| Crystal | Space group | Case | Functional | Remark | Result |
|---|---|---|---|---|---|
| fluorinated rutile SnO2(110), with 9.3 F per nm² | - | ligand transfer F* + AlCl2(CH3) → Cl* + AlFCl(CH3), which hands Cl to a top Sn atom (originally bonded to 5 O and 1 F), 1.29 nm² cell | RPBE//r²SCAN+rVV10 | r2SCAN+rVV10 missed its lab check on barriers; a lower path may exist; sensitive to the slab's thickness | E_a from the adsorbed state 0.18 eV; E_TS − E_separated reactants 0.05 eV; reverse activation energy from the adsorbed products 0.37 eV |
| Nb atom occupying an Ru site in amorphous Ru46W28N26 | - | mean value over the sites sampled | r²SCAN | a learned potential made the glass | net Bader charge of Nb 1.43 e; atomic volume of Nb from Bader analysis 12.1 Å3; local moment on the Nb atom 0 μB; nearest-neighbour distance from Nb 2.04 Å |
| RuAl | Pm-3m | Ge randomly substituted for Al, Al-site fraction 24%, overall site fraction 11.8/100 | r²SCAN on PBEsol geometries | - | DOS at E_F 0.69 states/(eV atom) |
| alpha-quartz SiO2 | P3221 | B on Si's site next to Mg on Si's site, in its lowest form at each charge | HSE06 | not checked against measurements | Ω_rel for q = -1 with E_F at the valence-band maximum 17.7 Å3; ΔV_rel (q = -1, E_F = E_C) 0.9 Å3; dΔE_f/dε for (001) in-plane biaxial strain (positive in tension), q = -1, ε_F = 0 at the VBM -64 meV/%; strain derivative of the defect formation energy for uniaxial stress along [100] (tensile strain positive), charge state -1, E_F at the VBM, minimum over defect orientations -82 meV/%; strain coefficient of the formation energy (tension positive) for uniaxial loading along [100] with free lateral relaxation, most positive over orientations, charge -1, Fermi level at E_V 13 meV/% |
| Ta2AlC | P63/mmc | V_Al–N complex, N uptake from NH3 with H2 evolution, at a site bordered by 3 Al and 2 Ta, counting the cost of creating the vacancy by moving one Al to its elemental phase | PBEsol on rescaled r²SCAN geometries | not checked against measurements; a site further from the vacancy may bind it more | solution energy E_sol excluding zero-point energy 2.77 eV; solution energy with zero-point vibrational energy (ZPVE) evaluated at the r2SCAN level 2.37 eV |
| F-terminated amorphous HfO2 (6.7 F nm⁻²) | - | C atom (bonded to 2 C and O) of intact adsorbed hexafluoroacetylacetone (enol), 0.84 nm⁻² coverage | r²SCAN ΔSCF on r²SCAN+rVV10 geometries | its lab check passed, but had no case like this; one small patch, and a learned potential made the glass; the surface is metastable, as it has a lower form; a bond of the surface opens | C 1s binding energy (referenced to the vacuum level of the adsorbate-free surface, calibrated to one measured line) 292.76 eV |
| beta-Ga2O3 | - | Si(Ga)-Zn(Ga) associate, charge 0, at a 4-fold site of Ga, C1 symmetry, local vibrational mode: the highest of 4, mainly a stretch of O-Si | PBEsol at r²SCAN's lattice | its lab check passed, but had no case like this | wave number within the harmonic approximation 914 cm-1 |
| pre-reaction complex of the gas-phase protolysis ZrCl4 + (CH3)2NNH2 → Zr(CH3N(CH3)NH)Cl3 + HCl | - | in the singlet electronic state | PBE0-D3(BJ)//ωB97X-D3(BJ) | not checked against measurements | enthalpy at 298 K with respect to the infinitely separated reactants -103.2 kJ/mol |
| pristine TiN(100) | - | C atom (in CH3Cl2Si; bonded to 3 H and Si) of reacted SiMeCl3 (split into CH3Cl2Si (on Ti) and Cl (on Ti)), 0.86 nm⁻² coverage | r²SCAN ΔSCF on r²SCAN+rVV10 geometries | not checked against measurements; other products may be lower | initial-state part of the C 1s shift (relative to C bonded to 3 H and Si in gaseous SiMeCl3, after adding the adsorbate-free surface's work function) -1.81 eV |
| amorphous indium gallium zinc oxide with an atomic ratio of In:Ga:Zn = 1:1:2 | - | O atom (bonded to 4 Zn; 3.81 Å from the defect) at an O vacancy with one H 2.2 Å away (charge -1; as H on metal; the missing O was bonded to 2 Ga and 1 Zn; the metals nearest to the vacant site are Ga at 1.6 Å, Zn at 1.7 Å, Ga at 2.7 Å, Zn at 3.1 Å and Zn at 3.2 Å) | HSE06 on r²SCAN geometries | such values missed their lab check; a learned potential made the glass; metals trap two of the electrons, and in HSE06 such forms are almost never as stable as charge +1; includes a lasting rearrangement of the glass | ¹⁷O quadrupole coupling C_Q (eQV_zz/h) -2.32 MHz |
| HF2⁻-mediated Si–O bond scission in the SiO2 model cluster SiF3-OSi(OH)3 in water | - | 6 additional explicit water molecules, 1 M etchant, associative pathway, not the lowest path found | ωB97M-V/C-PCM//B3LYP-D4 | this method missed its lab check; rough, as a constrained structure stands in for a saddle | Gibbs energy of activation at 25 °C taken as the largest increase from the reactants or any preceding minimum 34.1 kJ/mol |
| gaseous PbOF2 | - | name: difluorooxolead | binary-encounter-Bethe (BEB) theory on Hartree-Fock orbitals with an ωB97M-V threshold | this method missed its lab check; too low, as an outer core shell is left out | maximum of the total ionization cross section σ_ion(E) for electron collisions 6.83 Å² |